First-principles data

At the ωB97X-D3(BJ) level, gaseous BHMeCl⁻ (doublet, anion of: chloro(methyl)borane) (remark: the ion is at best metastable) shows a center-to-ligand B-H separation of 1.211 angstrom, a B-C internuclear distance of 1.602 angstrom, a B-Cl internuclear distance of 1.902 angstrom, a C–B–Cl valence angle of 112 degrees, a C–B–H valence angle of 120 degrees and a Cl–B–H valence angle of 111 degrees.